Calculated properties

reduced-density amorphous InGaZnO4 (ρ = 5.24 g cm⁻³), O atom (bonded to 2 In and 2 Zn; 3.84 Å from the defect) at an O vacancy holding two H (charge +2; as one H on metal and a hydroxyl; the missing O was bonded to 2 Ga and 1 Zn; nearest metals Ga at 1.9 Å, Ga at 1.9 Å, Zn at 2.6 Å, In at 3.6 Å and Ga at 3.8 Å)
functional: HSE06 on r²SCAN geometries
remark: such values missed their lab check; a learned potential made the glass
quadrupole coupling C_Q of ¹⁷O: -1.42 MHz